An Al dopant on a Hf site in monoclinic HfO₂ (space group P2₁/c, monoclinic) (charge 0, spin 1/2, about C1 symmetry, nucleus: Hf with 7 O at 2.04 to 2.29 Å, 2.29 Å from the atom with the most spin) was studied in r2SCAN on HSE06 geometries (remark: a lower, rearranged state exists; the isotropic part lacks core polarization), where its Hf-177 isotropic HFCC equals -14.2 MHz and its ¹⁷⁷Hf anisotropic hyperfine parameter b (A∥ = a + 2b) equals -0.69 MHz.
A vacant O site in hafnon (HfSiO₄) (charge -1, spin 1/2, about Cs symmetry, nucleus: Hf with 7 O at 2.14 to 2.76 Å, with the most spin) was studied in r2SCAN on HSE06 geometries (remark: hardly checked against measurements for such a metal; this charge is never the stable one; the orbital term is left out, and may be large; the isotropic part lacks core polarization), where its Hf-177 isotropic HFCC equals -49.8 MHz and its ¹⁷⁷Hf anisotropic hyperfine parameter b (A∥ = a + 2b) equals -7.33 MHz.
Ga on Hf's site in HfZrO4 (space group Pc) (polar orthorhombic phase, Hf and Zr in alternate (001) planes, charge -2, spin 1/2, about C1 symmetry, nucleus: Hf with 7 O at 2.01 to 2.28 Å, 3.57 Å from the atom with the most spin) was studied in HSE06 (remark: this charge is never the stable one; the isotropic part lacks core polarization), where its Hf-177 isotropic HFCC equals 2.35 MHz and its ¹⁷⁷Hf anisotropic hyperfine parameter b (A∥ = a + 2b) equals 0.69 MHz.